Calculated properties

crystal & case & method & remark & mean energy of the third-lowest Ta d level in the conduction band (above the valence band edge) [eV] & bottom of the third-lowest Ta d level in the conduction band (above the valence band edge) [eV] & top of the third-lowest Ta d level in the conduction band (above the valence band edge) [eV] & filling of the third-lowest Ta d level in the conduction band [%] & share on Ta of the third-lowest Ta d level in the conduction band [%] \\
\hline
P42/mnm SnO$_2$ with [Ta_Sn] = 1.7×10²¹ cm⁻³ (6.25% of Sn sites) & periodically doped with neutral impurities, r2SCAN cell parameters from before doping, excluding SOC & LAK on r2SCAN geometries & not checked against measurements; dopant states pin the Fermi level, so the carrier count is an estimate & 4.82 & 4.43 & 5.08 & 0.0 & 66 \\